Computed values

compound; symmetry; case; method; remark; result; expt.
Ag2CdGeTe4; No. 82; evaluated at temperature T = 300 K; r2SCAN+rVV10; -; "phonon frequency below which 50% of the heat is carried 18 cm^-1; phonon frequency below which 90% of the heat is carried 73 cm^-1"; -
Ge2TeSe; No. 166; holes; r2SCAN with spin–orbit coupling; The undoped crystal's own electrons and holes change the coefficient by 10 μV/K or more up to 10¹⁸ per cm³ at 600 K and up to 10¹⁹ at 900 K, and the second set's often at heavier doping and lower temperature too. Those values hang on the gap, and on giving electrons and holes the same relaxation time. r2SCAN usually makes a gap too narrow. HSE06 gives these bands a gap of 0.44 eV; "peak τ-scaled power factor σS²/τ at room temperature 56 ×10¹⁰ W/(m K² s); peak τ-scaled power factor σS²/τ at 600 K 130 ×10¹⁰ W/(m K² s); peak τ-scaled power factor σS²/τ at 900 K 200 ×10¹⁰ W/(m K² s)"; -
HfAl4C4; No. 164; evaluated at temperature T = 600 K; r²SCAN; -; "phonon frequency below which 50% of the heat is carried 162 cm^-1; phonon frequency below which 90% of the heat is carried 413 cm^-1"; -
TlDyTe2; No. 166; -; r2SCAN+rVV10; 4f levels left out; "energy above the convex hull 0.0 meV/atom; ρ_calc 7.62 g/cm^3; formation energy with SOC -1.198 eV per atom"; density 7.39 g/cm³ (α-NaFeO2 type, X-ray density)